| formula | case | method | remark | infrared intensity (per cell, field normal to the surface) [km/mol] |
|---|---|---|---|---|
| a-SiO2 terminated by OH at an areal density of 4.1 nm⁻² | band of the rock of CH3 bonded to O (6 modes per cell) at the reacting site after the step O-H* + Si(nPr)(OMe)3 → O-Si(OMe)3* + C3H8, cell covering 1.5 square nanometres | r2SCAN+rVV10 | not checked against measurements; one small patch, and a learned potential made the glass; the product may have lower forms | 30 |